Calculated properties

Formula & Space group & Case & Functional & Remark & Result \\
\hline
Os2Ni9As & P4/mmm & - & PET-OMat-S (machine-learned potential) & - & lowest optical phonon at the zone centre (negative if imaginary) 74.92 cm⁻¹ \\
AgScF4 & P4/mmm & - & PET-MAD-S 1.6+D3(BJ) (machine-learned potential) & - & lowest optical phonon at the zone centre (negative if imaginary) 115.3 cm⁻¹ \\
UPt & Cmcm & +3.6% (001) biaxial strain & DFT-PBEsol & doubtful: a label or description may not fit the structure that was computed & lowest optical phonon at the zone centre (negative if imaginary) 57.24 cm⁻¹ \\
IrRu7 & Fm-3m & - & SevenNet-0 (machine-learned potential) & - & lowest optical phonon at the zone centre (negative if imaginary) -116.4 cm⁻¹ \\
CaOsCoC2 & I-4m2 & - & DFT-HSE06 & - & lowest optical phonon at the zone centre (negative if imaginary) 89.35 cm⁻¹ \\
Na2Zn2GeSn & P-6m2 & - & PET-OMat-S (machine-learned potential) & - & lowest optical phonon at the zone centre (negative if imaginary) -41.72 cm⁻¹ \\
Ti2Cu3Ga & Cmmm & - & DFT-PBEsol & - & lowest optical phonon at the zone centre (negative if imaginary) 107.2 cm⁻¹ \\
GeSi7 & P-4m2 & - & DFT-PBEsol & - & lowest optical phonon at the zone centre (negative if imaginary) 101.3 cm⁻¹ \\
alpha-KrF2 & I4/mmm & at p = 1 GPa & HSE06+D3 & - & lowest optical phonon at the zone centre (negative if imaginary) 138.7 cm⁻¹ \\
Pb4MgSe4Te & R3m & - & GFN1-xTB (tight binding) & - & lowest optical phonon at the zone centre (negative if imaginary) 37.32 cm⁻¹ \\
TiNi2Al5 & P2/m & - & MACE-MPA-0 (machine-learned potential) & - & lowest optical phonon at the zone centre (negative if imaginary) -47.81 cm⁻¹ \\
Cr2TaZrC4 & P2/m & - & DFT-PBEsol & not the ground state & lowest optical phonon at the zone centre (negative if imaginary) -58.98 cm⁻¹ \\
Fe4Co5 & I4/mmm & - & MACE-MPA-0 (machine-learned potential) & - & lowest optical phonon at the zone centre (negative if imaginary) 95.76 cm⁻¹ \\
CaFeIrGe2 & I-4m2 & - & DFT (LDA) & - & lowest optical phonon at the zone centre (negative if imaginary) 110.8 cm⁻¹ \\
PtCoAl & C2/m & - & MACE-MPA-0 (machine-learned potential) & - & lowest optical phonon at the zone centre (negative if imaginary) 74.60 cm⁻¹ \\
Mo4InAlC2 & P-6m2 & - & PET-OMat-S (machine-learned potential) & - & lowest optical phonon at the zone centre (negative if imaginary) 69.67 cm⁻¹ \\
InBN2 & P3m1 & - & DFT-PBEsol & - & lowest optical phonon at the zone centre (negative if imaginary) 175.1 cm⁻¹ \\
Ca3Au2AgTl3 & P-62m & - & PET-OMAD-S (machine-learned potential) & - & lowest optical phonon at the zone centre (negative if imaginary) 50.82 cm⁻¹ \\
cubic Laves phase Au2Pb & - & - & EAM (force field) & - & lowest optical phonon at the zone centre (negative if imaginary) 45.71 cm⁻¹ \\
KCoC4O4 & I-4 & - & PET-OMat-S (machine-learned potential) & - & lowest optical phonon at the zone centre (negative if imaginary) 64.05 cm⁻¹ \\
TlYbBr3 & Pm-3m & - & DFT-PBEsol & - & lowest optical phonon at the zone centre (negative if imaginary) -39.83 cm⁻¹; mean electronic relative permittivity 3.903; long-wavelength refractive index (mean over directions) 1.976; birefringence (extraordinary less ordinary index) 0.000 \\
Nb3W2Mo4 & P-3m1 & - & MACE-MPA-0 (machine-learned potential) & - & lowest optical phonon at the zone centre (negative if imaginary) 116.3 cm⁻¹ \\
C13H12N2O2 & P-1 & at p = 2 GPa & PET-OMat-S+D3(BJ) (machine-learned potential) & - & lowest optical phonon at the zone centre (negative if imaginary) 69.16 cm⁻¹ \\
Fe4CoNi3 & P4/mmm & - & PET-OMat-S (machine-learned potential) & - & lowest optical phonon at the zone centre (negative if imaginary) 78.00 cm⁻¹ \\